Computed values

[r²SCAN] tetragonal RuLa4 in I41/amd: shear modulus = 16 GPa, Young's modulus = 40 GPa